- H/Si(001)-(2×1), band of the Si-H stretch of SiH2 bonded to two Si (the higher in wavenumber of 2 such; one mode per cell) at the reacting site before the step H* + H* → H2(g) (with one atom from each of two neighbouring top atoms that aren't dimerised (SiH-H and GeH-H); each site atom also has an outer H), slab model with a cell area of 2.4 nm²: GGA-PBEsol (remark: not checked against measurements) integrated IR absorption intensity per cell, polarised along the surface normal 6.3 km/mol
- α-cristobalite SiO2(101) with 4.9 single silanols per nm², band of the scissor of SiH2 bonded to I and O (one mode per cell) at the reacting site after the step O-H* + SiH2I2 → O-SiH2I* + HI, 1.6 nm² cell: r2SCAN+rVV10 (remark: not checked against measurements; the product may have lower forms) integrated IR absorption intensity per cell, polarised along the surface normal 8.7 km/mol